DFT results

Q: What does SevenNet-0 (machine-learned potential) give for Al5N2As3 (R3m)?
A: The bulk modulus is 88 GPa.

Task: estimate the hybrid DFT (HSE06) result for AgCuMn2O4 (P-6m2) (remark: not the ground state).
Answer: calculated band gap 0.00 eV

Q: What does hybrid DFT (HSE06) give for wurtzite CdTe?
A: The lowest optical phonon at the zone centre (negative if imaginary) is 30.33 cm⁻¹.

Q: What does vdW-DF3-opt1 give for InTi3 (Pm-3m) (remark: doubtful)?
A: The mean Fermi velocity is 2.024 10⁵ m/s.

Q: What does DFT (r2SCAN) give for CaTe (P63/mmc) (+1.5% uniaxial strain along [1-100], other dimensions held)?
A: The energy relative to the unstrained cell is 1.470 meV/atom and the uniaxial stress, positive in tension is 0.996 GPa.

Q: What does r2SCAN+D3(BJ) give for Li2KSbS4 (I-42m)?
A: The formation energy is -1.11 eV/atom.

Q: What does DFT (r2SCAN) give for ordered Ta0.75Nb0.25As (C2)?
A: The mean distance from Ta to its 6 nearest neighbours is 2.618 Å and the mean distance from Nb to its 6 nearest neighbours is 2.621 Å.

Task: estimate the Stillinger-Weber (force field) result for Cd2SeTe (I-42d) (remark: without LO-TO splitting).
Answer: highest zone-center phonon frequency 243 cm-1